Calculated properties

[PBEsol] Na₃SbAs₂Cl₂ in Fmm2, No. 42, at 6 gigapascals: volume per atom = 20 A^3/atom
[PET-OMAD-S (machine-learned potential)] GeSi3C3Sn in C2: G_Hill = 96.52 GPa, VRH Young's modulus = 237.4 GPa, VRH Poisson's ratio = 0.230, hardness (Vickers, empirical estimate) = 14.57 GPa, polycrystalline P-wave velocity = 7.649 km/s, v_t (polycrystal) = 4.531 km/s
[PBEsol] TaWMo₂C₄ in P6̄m2, No. 187, -1.5% uniaxial strain parallel to [11̄00]: electronic density of states near the Fermi level (within about 0.2 eV) = 0.306 states/eV per atom, energy relative to the unstrained structure = 1.175 meV/atom, uniaxial tensile stress (negative in compression) = -1.961 GPa
[r²SCAN] Co₂GeSi in P2₁/c, No. 14: volume per atom = 12 A^3/atom